First-principles data

* Al,Ge-codoped m-ZrO2 (P21/c), 12.5% Al and 6.25% Ge per cation site, compensating V_O on 3.12% of O sites, σ = 0, single SQS configuration, Zr26Al4Ge2O62: PBEsol (remark: not checked against measurements) average high-frequency dielectric constant ε∞ 4.98
* γ-TiAl(110) slab with one B-for-Al substitution 2.7 Å from its Al-terminated surface, orientation given in four-atom-cell notation: r2SCAN+rVV10 on rescaled rev-vdW-DF2 geometries (remark: the same calculation in rev-vdW-DF2 missed its lab check on pure metals; the slab may have a lower magnetic state) substitution energy E_sub with BH3 gas minus 3/2 H2 as the B reservoir and solid Al as the Al reservoir 0.80 eV, solute segregation energy (zero at the corresponding site 5.5 Å deep, negative where this site is more stable) 0.11 eV
* Si(001)-(2×1):Cl surface, apart from the reacting sites, reaction Si2H6(g) → SiH3* + SiH3* (dissociative adsorption) at the two atoms of one dimer (bare Si and bare Si), lateral cell area of 2.36 nm²: transition-state theory on r2SCAN+rVV10 (remark: this method missed its lab check on barriers) log10[k(800 °C)/s⁻¹], starting from the adsorbed state 9.8, log10[k(1000 °C)/s⁻¹], starting from the adsorbed state 10.1
* initially bare RuAl(110), after adsorbing 12.0 O per nm², 1.00 nm² cell: r2SCAN+rVV10 (remark: a rebuilt layer, which a real surface needn't reach; r2SCAN+rVV10's magnetism here may be an artefact; this coverage is unstable against its neighbours, or a lower structure was missed) mean Bader charge (added O bonded to 2 Al and 1 Ru) -1.59 e, mean O-Al bond length (added O bonded to 2 Al and 1 Ru) 1.750 Å, mean O-Ru bond length (added O bonded to 2 Al and 1 Ru) 2.252 Å